Simulation summary

Calculations on the splitting of surface-bound Ta(HI)NI into surface-bound TaNI and HI on the nitrogen-terminated (10-11) face of the epsilon phase of TaN with RPBE//rev-vdW-DF2 (remark: this method puts whole depositions too far uphill) yield a ΔE of reaction with adsorbates at infinite separation of -0.23 eV.